First-principles data

Within MS1, Y$_{3}$PdNiCuSi$_{3}$ (P$\bar{6}$) ((0001) biaxial strain, ε = -1.2%) is found to have a D(E) averaged from about 0.2 eV below to about 0.2 eV above E$_{F}$ of 0.295 states/eV per atom.
Within HSEsol, AuZn$_{5}$ (Cmmm) is found to have a D(E) averaged from about 0.2 eV below to about 0.2 eV above E$_{F}$ of 0.222 states/eV per atom.
Within SCAN, Fe$_{5}$Ga (P$\bar{3}$m1) (remark: doubtful: it includes the strain energy of another functional's geometry) is found to have a heat of formation of -0.13 eV per atom.
rhombohedral NPbTi2 (No. 166) was studied in DFT (PBEsol), where its heat of formation equals -1.05 eV per atom.
Within HSE06 hybrid DFT, Ba$_{2}$CoAgN (P4/mmm) is found to have a calculated band-gap energy of 0.00 eV.
Ta2CrMn3 (R-3m) (spins parallel) was studied in r²SCAN+SOC, where its magnetic moment equals 0.68 μB/atom.
Within PET-OMat-S (machine-learned potential), CoNiB$_{2}$ (Amm2) is found to have a volume of 7.9 Å3/atom.
Within r2SCAN meta-GGA, Pt$_{3}$Ir$_{2}$CuAl$_{6}$ (Cmmm) (in the Pt$_{3}$Ni$_{2}$CuAl$_{6}$ lattice) is found to have a calculated band-gap energy of 0.00 eV.
monoclinic InSe was studied in HSE06+D3(BJ), where its calculated band-gap energy equals 1.67 eV. When InSe (phase not stated) is measured, the band gap is 1.26 eV.
Within HSE06 hybrid DFT, Ru4NiGe5 (C2/m) is found to have a volume of 13.4 Å3/atom.
Within DFT (PBEsol), B2 NbRu (Pm-3m) (remark: doubtful: the cell is unstable against strain in DFT) is found to have an elastic constant C$_{11}$ of 158.1 GPa, an elastic constant C$_{12}$ of 304.4 GPa and an elastic constant C$_{44}$ of 77.71 GPa.
Within r2SCAN meta-GGA, In4AsPSb2 (I-4) (+0.75% shear strain between [001] and [110]) is found to have a strain energy of 0.194 meV per atom and a τ$_{shear}$ of 0.267 GPa.
Within WC, TiTaNiGa$_{5}$ (P4/mmm) is found to have a D(E) averaged from about 0.2 eV below to about 0.2 eV above E$_{F}$ of 0.730 states/eV per atom, a spin polarization P close to the Fermi level of -2.46 % and a maximum atom-resolved spin moment of 0.370 Bohr magnetons.
HfTa$_{2}$C (Cmmm) was studied in DFT (PBEsol), where its volume equals 15.7 Å3/atom.
La$_{2}$SnO$_{2}$ (I4/mmm) was studied in HSE06 hybrid DFT, where its lowest optical-branch frequency at the BZ center (negative for an imaginary mode) equals 64.02 1/cm.
Within DFT (PBEsol), H-type La$_{2}$Si$_{2}$O$_{7}$ (-1.5% uniaxial strain parallel to [010]) is found to have a strain energy of 1.385 meV per atom and a uniaxial stress (tension positive) of -2.324 GPa.